Computed values

- amorphous Hf57Al26Zr17 oxynitride with 29% N: DFT (r2SCAN) (remark: a learned potential made the glass) static relative permittivity 20.7
- Zr<sub>0.6</sub>Sr<sub>0.4</sub>O<sub>1.6</sub> glass: DFT (r2SCAN) (remark: a learned potential made the glass) static relative permittivity 20.3